Computed values

Q: What does r2SCAN+rVV10 give for amorphous Ta₀.₅₉Y₀.₂₂Si₀.₁₉O₂.₁₈₅ (remark: a learned potential made the glass; this method failed its lab check; its conductivities tend to be low)?
A: The thermal conductivity (Allen-Feldman, 600 K) is 0.739 W/m-K.

Task: estimate the r2SCAN+rVV10 result for amorphous C75H15Si10 at 2.399 g/cm³ (remark: a learned potential made the glass; this method failed its lab check; its conductivities tend to be low).
Answer: thermal conductivity (Allen-Feldman, 600 K) 1.74 W/m-K

Q: What does r2SCAN+rVV10 give for amorphous Si₀.₅₉H₀.₂₉C₀.₁₂ (ρ = 2.250 g/cm³) (remark: a learned potential made the glass; the alloy has partly unmixed; this method failed its lab check; its conductivities tend to be low)?
A: The thermal conductivity (Allen-Feldman, 100 K) is 0.367 W/m-K, the thermal conductivity (Allen-Feldman, 150 K) is 0.478 W/m-K, the thermal conductivity (Allen-Feldman, 200 K) is 0.544 W/m-K, the thermal conductivity (Allen-Feldman, 250 K) is 0.583 W/m-K, the thermal conductivity (Allen-Feldman, 400 K) is 0.638 W/m-K and the thermal conductivity (Allen-Feldman, 500 K) is 0.652 W/m-K.

Q: What does r2SCAN+rVV10 give for amorphous Hf78La14Si8 oxide (remark: a learned potential made the glass; this method failed its lab check; its conductivities tend to be low)?
A: The thermal conductivity (Allen-Feldman, 600 K) is 0.897 W/m-K.

Q: What does r2SCAN+rVV10 give for amorphous In₀.₇₈Zn₀.₂₂O₁.₃₉ (remark: a learned potential made the glass; this method failed its lab check; its conductivities tend to be low)?
A: The thermal conductivity (Allen-Feldman, 100 K) is 0.463 W/m-K, the thermal conductivity (Allen-Feldman, 150 K) is 0.601 W/m-K, the thermal conductivity (Allen-Feldman, 200 K) is 0.695 W/m-K, the thermal conductivity (Allen-Feldman, 250 K) is 0.759 W/m-K, the thermal conductivity (Allen-Feldman, 400 K) is 0.853 W/m-K and the thermal conductivity (Allen-Feldman, 500 K) is 0.880 W/m-K.

Task: estimate the r2SCAN+rVV10 result for amorphous As₄₃Sb₁₈Se₃₉ (remark: a learned potential made the glass; this method failed its lab check; its conductivities tend to be low).
Answer: thermal conductivity (Allen-Feldman, 600 K) 0.159 W/m-K

Q: What does r2SCAN+rVV10 give for amorphous B₀.₅₆Ca₀.₃₈Al₀.₀₆O₁.₃₁ (remark: a learned potential made the glass; this method failed its lab check; its conductivities tend to be low)?
A: The thermal conductivity (Allen-Feldman, 600 K) is 0.860 W/m-K.

Q: What does r2SCAN+rVV10 give for amorphous In₀.₇₉Ga₀.₂₁O₁.₅ (remark: a learned potential made the glass; this method failed its lab check; its conductivities tend to be low)?
A: The thermal conductivity (Allen-Feldman, 600 K) is 0.910 W/m-K.

Task: estimate the r2SCAN+rVV10 result for amorphous As₂₀S₃₂Sb₂₂Se₂₆ (remark: a learned potential made the glass; this method failed its lab check; its conductivities tend to be low).
Answer: thermal conductivity (Allen-Feldman, 600 K) 0.174 W/m-K

Q: What does r2SCAN+rVV10 give for amorphous Si₀.₇₈C₀.₂₂ (ρ = 2.515 g/cm³) (remark: a learned potential made the glass; this method failed its lab check; its conductivities tend to be low)?
A: The thermal conductivity (Allen-Feldman, 100 K) is 0.403 W/m-K, the thermal conductivity (Allen-Feldman, 150 K) is 0.566 W/m-K, the thermal conductivity (Allen-Feldman, 200 K) is 0.665 W/m-K, the thermal conductivity (Allen-Feldman, 250 K) is 0.726 W/m-K, the thermal conductivity (Allen-Feldman, 400 K) is 0.810 W/m-K and the thermal conductivity (Allen-Feldman, 500 K) is 0.833 W/m-K.

Task: estimate the r2SCAN+rVV10 result for amorphous Sn₀.₅₃Ga₀.₂₅In₀.₂₂O₁.₇₆₅ (remark: a learned potential made the glass; this method failed its lab check; its conductivities tend to be low).
Answer: thermal conductivity (Allen-Feldman, 600 K) 0.945 W/m-K

Q: What does r2SCAN+rVV10 give for amorphous In₀.₅₉Hf₀.₂₄Si₀.₁₇O₁.₇₀₅ (remark: a learned potential made the glass; this method failed its lab check; its conductivities tend to be low)?
A: The thermal conductivity (Allen-Feldman, 100 K) is 0.391 W/m-K, the thermal conductivity (Allen-Feldman, 150 K) is 0.508 W/m-K, the thermal conductivity (Allen-Feldman, 200 K) is 0.590 W/m-K, the thermal conductivity (Allen-Feldman, 250 K) is 0.647 W/m-K, the thermal conductivity (Allen-Feldman, 400 K) is 0.737 W/m-K and the thermal conductivity (Allen-Feldman, 500 K) is 0.765 W/m-K.

Task: estimate the r2SCAN+rVV10 result for amorphous Zn50Hf25Mg25 oxide (remark: a learned potential made the glass; this method failed its lab check; its conductivities tend to be low).
Answer: thermal conductivity (Allen-Feldman, 100 K) 0.416 W/m-K, thermal conductivity (Allen-Feldman, 150 K) 0.562 W/m-K, thermal conductivity (Allen-Feldman, 200 K) 0.668 W/m-K, thermal conductivity (Allen-Feldman, 250 K) 0.743 W/m-K, thermal conductivity (Allen-Feldman, 400 K) 0.858 W/m-K and thermal conductivity (Allen-Feldman, 500 K) 0.893 W/m-K

Q: What does r2SCAN+rVV10 give for amorphous Hf57Al43 oxynitride with 18% N (remark: a learned potential made the glass; this method failed its lab check; its conductivities tend to be low)?
A: The thermal conductivity (Allen-Feldman, 100 K) is 0.355 W/m-K, the thermal conductivity (Allen-Feldman, 150 K) is 0.513 W/m-K, the thermal conductivity (Allen-Feldman, 200 K) is 0.640 W/m-K, the thermal conductivity (Allen-Feldman, 250 K) is 0.738 W/m-K, the thermal conductivity (Allen-Feldman, 400 K) is 0.905 W/m-K and the thermal conductivity (Allen-Feldman, 500 K) is 0.960 W/m-K.

Q: What does r2SCAN+rVV10 give for amorphous As₁₁Ge₄₆S₁₂Se₃₁ (remark: a learned potential made the glass; this method failed its lab check; its conductivities tend to be low)?
A: The thermal conductivity (Allen-Feldman, 600 K) is 0.212 W/m-K.

Task: estimate the r2SCAN+rVV10 result for SiO2–B2O3–P2O5 glass (68.4 mol% SiO2, 19.1 mol% B2O3, 12.5 mol% P2O5) (remark: a learned potential made the glass; this method failed its lab check; its conductivities tend to be low).
Answer: thermal conductivity (Allen-Feldman, 600 K) 0.946 W/m-K